{"compound": "AlInPt4Y2(10-10) surface", "space_group": "P-3m1", "system": "film thickness 3.8 Å", "method": "PBEsol", "surface energy [J/m2]": 1.9}
{"compound": "Y2FePt3Si4", "space_group": "C222", "system": "Lu substituting for Y, 1 in 6", "method": "optB88-vdW", "density of states within about 0.4 eV of the Fermi level [states/eV per atom]": 0.432}
{"compound": "Tl9GdTe6", "space_group": "I4/m", "method": "PBEsol+SOC", "largest spin moment on one atom [μB]": 6.687, "largest orbital moment on one atom, in size [μB]": 0.098}
{"compound": "Zr5Ti2N7", "space_group": "I4/mmm", "system": "Ta substituting for Zr (site 2 of 3), 20% Ta", "method": "r2SCAN", "lattice constant a [Å]": 3.164, "lattice constant c [Å]": 31.33, "mean distance from the doped site to its 6 nearest neighbours [Å]": 2.243, "change in volume per atom [%]": -2.026}
{"compound": "NaRb2AsF6", "space_group": "Fm-3m", "system": "neutral Na vacancy, vs. pure elements, 40 atoms/cell", "method": "LDA", "remark": "doubtful: it includes the strain energy of another functional's geometry", "defect formation energy [eV]": 4.7}
{"compound": "AgCu2Al", "space_group": "P4mm", "system": "(110) surface, 8.7 Å film", "method": "LDA", "density of states within about 0.2 eV of the Fermi level [states/eV per atom]": 0.362}
{"compound": "Sn6Cu3Co", "space_group": "P3m1", "method": "r2SCAN", "density of states within about 0.4 eV of the Fermi level [states/eV per atom]": 0.433, "energy of mixing from Cu2Sn3 and Co2Sn3 in the P63/mmc structure [meV/atom]": -6.550}
{"compound": "AlHf3N", "space_group": "Cmcm", "method": "r²SCAN+rVV10+SOC", "density of states within about 0.4 eV of the Fermi level [states/eV per atom]": 0.467}